Q: What does PET-MAD-S 1.6+D3(BJ) (machine-learned potential) give for monoclinic C6H2F4O2 (P2_1/c, no. 14) (biaxial ε_∥ = +3%, (010) plane) (remark: without LO-TO splitting)?
A: The highest optical phonon frequency at Γ is 3459 cm-1.

Task: estimate the MACE-MPA-0 (machine-learned potential) result for PdNi8CuSn2 (P3m1) (remark: without LO-TO splitting).
Answer: highest optical phonon frequency at Γ 221 cm-1

Q: What does SevenNet-l3i5 (machine-learned potential) give for orthorhombic SrAu2GeO4 (I222, no. 23) (remark: without LO-TO splitting)?
A: The highest optical phonon frequency at Γ is 602 cm-1.

Task: estimate the PBEsol result for orthorhombic Ba2PtCuAl4 (Amm2, no. 38) (remark: without LO-TO splitting).
Answer: highest optical phonon frequency at Γ 331 cm-1